Computed values

Within HISS, interstitial H near the interface of SiO2 on Si(001) under 1.5% biaxial compression (5.7 Å deep in the amorphous SiO2 measured from interface #1, number of bonds: 1 to O for charge +1 e, 1 to Si for charge -1 e) (remark: one site in one model; one charge is only metastable; the same calculation in HSE06 missed its lab check) is found to have an ε(+1/0) − E_VBM, Si of 1.67 eV.

V_Si near the Si3N4/Si(001) interface (3.8 Å into the Si from interface 2, at a site bonded to 4 Si) was studied in DFT-HSE06 (remark: one site in one model; one charge is only metastable; includes a wider rearrangement of the stack; not converged with the cell's size; this method missed its lab check), where its ε(+1/0) − E_VBM, Si equals -0.04 eV, its energy from the +1/0 defect level up to the conduction band minimum of silicon equals 1.16 eV, its +1/0 CTL referenced to the VBM of amorphous Si3N4 equals 1.37 eV and its E_CBM(a-Si3N4) − ε(+1/0) equals 3.07 eV.

Within DFT-r2SCAN, near-interface N vacancy in Si4O5N2/Si(001) (a-Si4O5N2 side, 1.9 Å from interface 2, site with 3 Si nearest neighbors) (remark: one site in one model; one charge is only metastable; the defect moves or rebonds away from this site; the same calculation in HSE06 missed its lab check) is found to have an ε(+1/-1) − E_VBM, Si of 1.30 eV.

Within HISS, an O vacancy near the interface of HfO2 on SiO2 on Si(001) (0.5 Å into the amorphous SiO2 from interface 2, the first interface of SiO2 with HfO2, at a site bonded to 2 Hf + 1 Si) (remark: one site in one model; the defect moves or rebonds away from this site; the same calculation in HSE06 missed its lab check) is found to have an ε(+2/0) − E_VBM, Si of 1.10 eV.

Within DFT-r2SCAN, an interstitial H atom near the interface of a HfO2 layer on Si(001) (6.9 Å into the amorphous HfO2 from interface 2, the lower (001) face of Si against HfO2, bonded to 1 O at charge +1, bonded to 2 Hf at charge -1) (remark: one site in one model; one charge is only metastable; the same calculation in HSE06 missed its lab check) is found to have an ε(+1/-1) − E_VBM, Si of 0.94 eV.